Calculated properties

B5 N3 P2 (R3m, No. 160) by r2SCAN → lattice constant a 2.835 Å, lattice constant c 35.17 Å
B2 PdCu (Pm-3m, No. 221) by PBEsol → lattice constant a 2.962 Å [observed: a = 2.99 Å (CsCl type)]
Hf2Rh2Au (P4/mbm) by PBEsol → lattice constant a 7.354 Å, lattice constant c 3.197 Å, density 14.60 g/cm³, mean distance to the nearest neighbour 2.669 Å, shortest distance between two atoms 2.621 Å
Ag1 Au1 Mg1 Sr1 (R3m, No. 160), Hf-for-Sr substitution, 1 in 13 by r2SCAN → lattice constant a 4.706 Å, lattice constant c 15.32 Å, mean distance from the doped site to its 14 nearest neighbours 3.176 Å, change in volume per atom -3.596 %
Cr1 Ir1 Ti2 (P4/mmm, No. 123), Ag-for-Ir substitution, 1 in 8 by r2SCAN (remark: doubtful: the cells may be in different spin or electronic states, so their differences needn't come from the stated change) → lattice constant a 4.368 Å, lattice constant c 3.062 Å, mean distance from the doped site to its 8 nearest neighbours 2.711 Å, change in volume per atom 2.743 %
AgNO3 (R-3c) by HSE06 → lattice constant a 5.224 Å, lattice constant c 17.70 Å [observed: a = 5.168, c = 16.903 Å (calcite type, 423 K)]
hexagonal GdInO<sub>3</sub>, Hf-for-Gd substitution (site 2 of 2), 1 in 6 by PBEsol → lattice constant a 6.272 Å, lattice constant c 12.37 Å, mean distance from the doped site to its 7 nearest neighbours 2.189 Å, change in volume per atom -1.371 %
Al2 Cu2 Ni1 Pt1 Ti2 (P-4m2, No. 115) by r2SCAN → lattice constant a 4.222 Å, lattice constant c 6.102 Å
Cu6 Mn1 Pt2 (C2/m, No. 12) by r2SCAN (remark: not the ground state) → lattice constant a 11.09 Å, lattice constant b 3.666 Å, lattice constant c 5.926 Å, density 11.99 g/cm³, mean distance to the nearest neighbour 2.546 Å, β of the conventional cell 108.2 °
cubic antiperovskite Ca<sub>3</sub>GeO, P-for-O substitution, 1 in 8 by r2SCAN → lattice constant a 4.797 Å, mean distance from the doped site to its 6 nearest neighbours 2.549 Å, change in volume per atom 5.242 %
Hg2 S3 Se1 Zn2 (Pm, No. 6) by HSE06 → lattice constant a 7.025 Å, lattice constant b 4.055 Å, lattice constant c 7.044 Å
Au3 In2 Pd6 Sb1 (Immm, No. 71) by r2SCAN → lattice constant a 4.353 Å, lattice constant b 7.190 Å, lattice constant c 12.98 Å, density 12.93 g/cm³, mean distance to the nearest neighbour 2.748 Å, shortest distance between two atoms 2.693 Å
As1 Ni1 S1 (P2<sub>1</sub>3, No. 198) by r2SCAN → lattice constant a 5.674 Å [observed: a = 5.688 Å (gersdorffite)]
Ni1 Pb3 Y5 (P6<sub>3</sub>/mcm, No. 193), Au-for-Ni substitution, 1 in 4 by r2SCAN → lattice constant a 9.145 Å, lattice constant c 6.756 Å, mean distance from the doped site to its 6 nearest neighbours 2.914 Å, change in volume per atom 0.861 %
Co1 Mn3 (P6<sub>3</sub>/mmc, No. 194) by r2SCAN → lattice constant a 4.918 Å, lattice constant c 3.907 Å
Rb2ZnAsH (P21/m) by HSE06 → lattice constant a 7.238 Å, lattice constant b 4.236 Å, lattice constant c 10.10 Å, density 3.567 g/cm³, mean distance to the nearest neighbour 2.399 Å, β of the conventional cell 110.1 °